First-principles data

the MgZrPdZn (110) surface [F4̄3m] (13.7-Å-thick slab) was studied in r2SCAN+SOC, where its surface energy equals 1.51 J/m². A neutral V-on-Ti antisite in Ti2VC [P63/mmc] (32-atom cell) was studied in r2SCAN+rVV10 (remark: doubtful: the cells may differ in a second way, such as a distortion that only some of them made, so their differences needn't come from the stated change), where its DOS within ~0.4 eV of E_F equals 0.905 states/eV per atom. Within DFT-HSE06, a neutral vacant S site (site 8 of 8) in Ta₂NbWS₈ [P3m1] (48 atoms per supercell) (remark: doubtful: the cells may differ in a second way, such as a distortion that only some of them made, so their differences needn't come from the stated change) is found to have a DOS within ~0.4 eV of E_F of 0.398 states/eV per atom. P substituting for S (site 1 of 3) in Zn2SSe [Pmm2] (1 in 6) was studied in DFT (LDA) (remark: doubtful: it includes the strain energy of another functional's geometry), where its substitutional energy equals 2.62 eV. Ga8Te4Se3S [P1] was studied in HSE06+D3(BJ), where its theoretical widest gap in the density of states around E_F equals 1.163 eV and its theoretical electronic gap between occupied and empty levels equals 1.163 eV. Zn on the Hg site in mercuric fluoride (HgF₂) [Fm3̄m] (1-in-16 replacement) was studied in DFT-r2SCAN, where its substitutional energy equals -2.45 eV. A neutral vacant Fe site (site 3 of 3) in Hf₂Fe₇ [C2/m] (36 atoms per supercell) was studied in DFT-r2SCAN, where its DOS within ~0.4 eV of E_F equals 0.632 states/eV per atom, its spin polarization near the Fermi level equals -26.93 %, its net μ_spin per cell equals 60.42 μB and its largest local magnetic moment (spin contribution) equals 2.835 μB. Cd substituting for Mg (site 2 of 2) in Mg4NiZn [Fmmm] (1 in 16) was studied in GAM, where its DOS within ~0.4 eV of E_F equals 0.411 states/eV per atom. Within HISS, the TaRhNiZn (100) surface [I4̄m2] (3.9-Å-thick slab) is found to have a vacuum work function of 4.66 eV. Within OFR2, Zr₆PdTe₂ [P31m] is found to have a DOS within ~0.4 eV of E_F of 0.705 states/eV per atom. La₂Sb [P4/nmm] was studied in mBEEF, where its DOS within ~0.2 eV of E_F equals 1.028 states/eV per atom. Within optB88-vdW, Y₄Sb₃S [Cmmm] is found to have a DOS within ~0.4 eV of E_F of 0.279 states/eV per atom. Sn on the In site (site 5 of 6) in In₆PAs₂Sb₃ [P1] (1-in-12 replacement) was studied in DFT (LDA) (remark: doubtful), where its substitutional energy equals 0.48 eV. A freestanding sheet of indium monotelluride (InTe) [R3̄m] (1 ML) was studied in r2SCAN+D3(BJ) (remark: doubtful), where its conduction-band effective mass equals 0.16 m_e. Sb on the Si site in CaAlSi [I4₁md] (1-in-10 replacement) was studied in optB88-vdW (remark: doubtful: it includes the strain energy of another functional's geometry), where its substitutional energy equals 0.09 eV. Within WC, ordered ZnTe₀.₅Se₀.₅ [Pmc2₁] is found to have a directionally averaged hole effective mass (harmonic mean) of 0.231 m_e. CdHgMgO₃ [Cc] was studied in MACE-MPA-0 (machine-learned potential), where its bulk modulus B_0 equals 96 GPa. Within MS-PBEl, a neutral H interstitial in Y₆Al₂N [Fm3̄m] (vs. pure elements, 36 atoms/cell) (remark: doubtful: it includes the strain energy of another functional's geometry) is found to have a defect formation energy of -0.76 eV. the Mg₂YGa₄ (001) surface [C2/c] (14.4-Å-thick slab) was studied in DFT-PBEsol, where its DOS within ~0.2 eV of E_F equals 0.451 states/eV per atom. Within PET-OMAD-S (machine-learned potential), the (010) surface of HfZr2N [Immm] (6.6 Å film) is found to have a surface energy of 1.60 J/m². Within SevenNet-l3i5 (machine-learned potential), Cd₄SeSTe₂ [I4̄] is found to have a Hill shear modulus of 13.06 GPa, a Young's modulus E in the Hill approximation of 35.32 GPa, a highest Γ-point phonon frequency of the simulation cell of 233.5 1/cm, a Cd₂SeTe–Cd₂STe mixing energy (I4̄2d endmembers as reference) of 0.554 meV/atom, a Poisson's ratio (Voigt–Reuss–Hill average) of 0.353 and a longitudinal acoustic velocity (polycrystalline average) of 3.288 km/s. Bi on the Se site (next to 5 Ag and 1 Te) in ordered Ag₂Te₀.₅Se₂.₅ [I4/m] (1-in-15 replacement) was studied in r2SCAN+SOC, where its DOS within ~0.4 eV of E_F equals 0.428 states/eV per atom. the ordered SrSe₀.₈Te₀.₂ (100) surface [I4/m] (19.9-Å-thick slab) was studied in DFT-HSE06, where its theoretical E_g (direct) equals 2.945 eV. Within SCAN, a neutral vacant Yb site in cubic Yb₄As₃ (28-atom simulation cell, As-rich chemical potentials) (remark: doubtful: it includes the strain energy of another functional's geometry) is found to have a defect formation energy of 1.94 eV.